With GGA-PBE, we obtain for CaUO4 in R-3m a volume of 13.0 Å³ per atom. Calculations on NiTeO4 in P21/c with r²SCAN yield a volume of 10.9 Å³ per atom.